Simulation summary

Formula; Space group; Case; Functional; Remark; Substitution energy [eV]
Cu3Au-type SnPt3; -; tungsten atom occupying a tin lattice site, site fraction 1/8; optB88-vdW; doubtful: it includes the strain energy of another functional's geometry; 0.25
TaCuAg2Te4; No. 111; cadmium atom occupying a copper lattice site, site fraction 1/4; DFT (LDA); doubtful: it includes the strain energy of another functional's geometry; 1.09
GaInCa2N2; No. 99; aluminum atom occupying a gallium lattice site, site fraction 1/4; MACE-MPA-0 (machine-learned potential); -; -0.40
PdTa2S6; No. 12; silicon atom occupying a sulfur lattice site (site 3 of 3), site fraction 1/18; r²SCAN-L; doubtful: it includes the strain energy of another functional's geometry; 2.67
β-InSe; -; iridium atom occupying a selenium lattice site, site fraction 1/16; r²SCAN+D3(BJ)-ATM; doubtful: it includes the strain energy of another functional's geometry; 4.17
β-Cr2N; P-31m; Al substituting for Cr, 1 in 18; N12; -; 0.13
AgAlO2; Pna21; In substituting for Ag, 1 in 8; DFT (r2SCAN); -; -0.56
TaWMo2N4; P-3m1; Bi substituting for Mo, 1 in 8; DFT (PBEsol); -; 6.01
Ba2VS4; P21/m; Nb substituting for V, 1 in 4; SevenNet-0 (machine-learned potential); -; -0.16
Ti3ZnCN; P-3m1; Se substituting for C, 1 in 8; DFT (PBEsol); -; 1.99
LaKGeSe4; No. 4; chlorine atom occupying a selenium lattice site (site 4 of 4), site fraction 1/16; DFT (r2SCAN); -; 0.07
1T-SiTe2; -; rhenium atom occupying a silicon lattice site, site fraction 1/9; DFT (LDA); doubtful: it includes the strain energy of another functional's geometry; 0.64
ordered Ga0.75Al0.25Sb; No. 38; arsenic atom occupying an antimony lattice site (next to 4 Ga), site fraction 1/16; AM05; doubtful: it includes the strain energy of another functional's geometry; -0.21
ordered chalcopyrite SnZnP2; -; tantalum atom occupying a zinc lattice site, site fraction 1/8; DFT (r2SCAN); -; 1.95
MoHf3C4; No. 2; boron atom occupying a carbon lattice site (next to 5 Hf and 1 Mo), site fraction 1/16; DFT (PBEsol); -; 0.66
Pt2Hf2Sc; No. 127; titanium atom occupying a scandium lattice site, site fraction 1/6; SG4; -; 0.47